Simulation summary

DFT (r2SCAN) gives CaPd2Zn2 intermetallic (space group I4/mmm, #139) a formation enthalpy of -0.56 eV/atom.
MS-B86bl predicts that HfSi2C3 (space group Pmm2) has a formation enthalpy of -0.06 eV/atom.
DFT-PBEsol gives In3PAsSb (space group Cm, #8) a formation enthalpy of -0.14 eV/atom.
r2SCAN+D3(BJ) predicts that Ca3AlN (calcium aluminum nitride) (space group Pm-3m, #221) has a formation enthalpy of -0.63 eV/atom.
MACE-MPA-0 (machine-learned potential) gives Ca2MgO3 (calcium magnesium oxide) (space group P-3m1, #164) a formation enthalpy of -2.94 eV/atom.
DFT-PBEsol predicts that ZrPtCu2 intermetallic (space group Cmcm, #63) has a formation enthalpy of -0.48 eV/atom.
hybrid DFT (HSE06) gives La3As2P (space group P-3m1, #164) a formation enthalpy of -1.81 eV/atom.
hybrid DFT (HSE06) gives platinum digermanide (space group Fm-3m, #225) a formation enthalpy of -0.37 eV/atom.
DFT (r2SCAN) predicts that Cu2CdSnS2Te2 (space group C2) has a formation enthalpy of -0.38 eV/atom.
r2SCAN+D3(BJ) predicts that BaAlInO4 (barium aluminum indium oxide) (space group P6_3, #173) (remark: doubtful: it includes the strain energy of another functional's geometry) has a formation enthalpy of -2.67 eV/atom.
SCAN+rVV10 gives Mo6RuAlC4 (molybdenum ruthenium aluminum carbide) (space group P-6m2, #187) (remark: doubtful: it includes the strain energy of another functional's geometry) a formation enthalpy of 0.04 eV/atom.
DFT-PBEsol predicts that ordered CdSe0.5Te0.5 (space group I-42d, #122) has a formation enthalpy of -0.46 eV/atom.
hybrid DFT (HSE06) predicts that Ba2IrO3 (barium iridium oxide) (space group Immm, #71) has a formation enthalpy of -1.92 eV/atom.
MS-PBEl predicts that Nb3PtN (space group Pmmm) (remark: doubtful: it includes the strain energy of another functional's geometry) has a formation enthalpy of -0.64 eV/atom.
DFT (r2SCAN) gives ordered LiMg0.5Hg0.5N (space group R3m, #160) a formation enthalpy of -0.26 eV/atom.
DFT (r2SCAN) predicts that CaAl2Se3S (space group Ccc2, #37) has a formation enthalpy of -1.46 eV/atom.
DFT-PBEsol predicts that CaMgTl2Br6 (space group R-3) has a formation enthalpy of -1.49 eV/atom.
r2SCAN+D4 predicts that Sr2SeS2 (space group C2/m, #12) has a formation enthalpy of -1.89 eV/atom.
DFT-PBEsol predicts that ordered Sr2.5Ca0.5Ag2In (space group C2/m, #12) has a formation enthalpy of -0.31 eV/atom.
r2SCAN+rVV10 gives NiRu2 intermetallic (space group P-3m1, #164) a formation enthalpy of 0.18 eV/atom.
hybrid DFT (HSE06) gives cadmium selenogallate (space group P-42m, #111) a formation enthalpy of -0.73 eV/atom.
PET-OMat-S (machine-learned potential) predicts that LuPt2Si2 (space group I4/mmm) has a formation enthalpy of -0.97 eV/atom.
PET-OMAD-S (machine-learned potential) gives Li2ZnGeS2Se2 (space group C2, #5) a formation enthalpy of -0.82 eV/atom.
DFT-PBEsol predicts that ordered Rb0.5K0.5AuSe0.5S0.5 (space group Amm2, #38) has a formation enthalpy of -0.70 eV/atom.